{"formula": "MgSn₅Te₆", "sg": "C2/m", "xc": "HSE06", "conduction-band effective mass [m_0]": 0.20}
{"formula": "CsPdBr₃", "sg": "C2/m", "xc": "PBEsol", "remark": "doubtful", "conduction-band effective mass [m_0]": 2.37}
{"formula": "Li₂AlBS₄", "sg": "I4̄", "xc": "rMGGAC", "conduction-band effective mass [m_0]": 0.44}
{"formula": "Cs₃AuSeS", "sg": "R3c", "xc": "r2SCAN", "conduction-band effective mass [m_0]": 0.46}